Simulation summary

Task: estimate the GW (G0W0@r2SCAN) result for a ruthenium dopant on a bismuth site in SrBi₂O₆ [No. 162] (dopant: Ru, 25%).
Answer: calculated widest gap near the Fermi level 1.393 eV and calculated gap between filled and empty levels 1.393 eV
As measured, undoped SrBi2O6 (PbSb2O6 type, P-31m) has a band gap of 1.93 eV.

Task: estimate the HSE06 result for an arsenic dopant on a phosphorus site (8-fold site) in Sr₂HgP₂ [No. 36] (1 in every 12 substituted).
Answer: calculated widest gap near the Fermi level 1.000 eV and calculated gap between filled and empty levels 1.000 eV

Q: What does HSE06 give for a neutral gallium monovacancy (site 2 of 7) in Ga₇P₄As₂Sb [No. 8] (42 atoms/cell)?
A: The calculated widest gap near the Fermi level is 0.450 eV, the calculated gap between filled and empty levels is 0.000 eV and the largest spin moment on one atom is 0.267 μB.

Q: What does LDA+U give for a tungsten dopant on a chromium site in K₂MgH₄Cr₂O₁₀ [No. 2] (1 in every 6 substituted)?
A: The calculated widest gap near the Fermi level is 3.178 eV and the calculated gap between filled and empty levels is 3.178 eV.

Task: estimate the LDA result for a gallium dopant on a platinum site (site 1 of 2) in a sheet of ordered Hf₀.₅Ti₀.₅PtSe₄ (1 in every 4 substituted).
Answer: calculated widest gap near the Fermi level 0.502 eV and calculated gap between filled and empty levels 0.000 eV

Q: What does HSE06 give for a neutral tellurium monovacancy in LiLuTe₂ [No. 164] (36 atoms/cell) (remark: doubtful: the moment doesn't fit the electron count, so bands are partly filled on this k-mesh)?
A: The calculated widest gap near the Fermi level is 0.835 eV, the calculated gap between filled and empty levels is 0.000 eV, the net spin moment of the cell is 0.787 μB and the largest spin moment on one atom is 0.059 μB.

Q: What does r2SCAN+rVV10 give for an yttrium dopant on a lutetium site in M'-type lutetium orthotantalate (1 in every 4 substituted)?
A: The calculated widest gap near the Fermi level is 4.615 eV and the calculated gap between filled and empty levels is 4.615 eV.

Q: What does HSE06 give for an arsenic dopant on a selenium site in Cd₂GeSe₄ [No. 82] (1 in every 20 substituted)?
A: The calculated widest gap near the Fermi level is 1.371 eV, the calculated gap between filled and empty levels is 1.371 eV, the net spin moment of the cell is 1 μB and the largest spin moment on one atom is 0.416 μB.